Simulation summary

r2SCAN predicts that Ca2Ag9In (R-3m) has an absorptive part of the interband relative permittivity at 3 eV of 3.7 and an absorptive part of the interband relative permittivity at 5 eV of 3.2.
r²SCAN+rVV10 gives SrCa3Pd (Pmn2_1) a product of resistivity and electron mean free path along the least favourable axis of 46.4 ×10⁻¹⁶ Ω m².
r2SCAN predicts that AgAu6In2 (P4_2/mnm) has a nearest-neighbour Ag–Au distance of 2.90 Å and a nearest-neighbour Au–In distance of 2.90 Å.
r²SCAN+rVV10 gives C10H10Cd2N4O10 (P2_1/c) an average Bader charge of Cd of 1.41 e, an average Bader charge of C of 1.09 e, an average Bader charge of O of -1.26 e, an average Bader charge of N of -1.33 e and an average Bader charge of H of 0.43 e.